DFT results

bixbyite In2O3 [Ia-3], P on O's site, charge +2, spin 1/2, about C1 symmetry, nucleus: In with 4 O at 2.07 to 2.17 Å and 1 P at 2.36 Å, 2.36 Å from the atom with the most spin / hybrid DFT (HSE06) (remark: this charge is never the stable one; the isotropic part lacks core polarization) / A_iso(¹¹⁵In): -96.4 MHz / axial component of the ¹¹⁵In hyperfine tensor, (A∥ − a_iso)/2: 4.79 MHz